PET-OMat-S (machine-learned potential) gives Sn5SSe4 (I4/m) a softest optical mode frequency at q = 0 (negative if unstable) of -73.94 cm^-1. r²SCAN predicts that Ba₂Cd₂As₂O (I4/mmm) has a volumetric mass density of 6.093 g/cm³, an average nearest-neighbor distance of 2.634 Å, a cell parameter a of 4.677 Å, a c lattice constant of 16.58 Å and an average Cd-site bond length (2 nearest neighbors) of 2.339 Å.